First-principles data

Formula  Symmetry  Theory  Mean atomic volume [A^3/atom]
orthorhombic Mg3Cd2BeZn2S8  Cmm2  DFT-r2SCAN  21.3
trigonal Tl6Al5GaS3Se9  P31m  PBE+D3(BJ)  26.8
TiSnSi2O8  Pm  DFT-PBE  9.8
trigonal WMoSe2S2  P3m1  r2SCAN+D3(BJ)  19.1